First-principles data

Task: estimate the hybrid DFT (HSE06) result for BiIn$_{2}$PdSn (P3m1) (at the lattice parameters of CuIn$_{2}$SnBi) (remark: doubtful: a control may not isolate what it is meant to, or may not be quite as described).
Answer: density of states within about 0.2 eV of the Fermi energy 0.416 states/eV per atom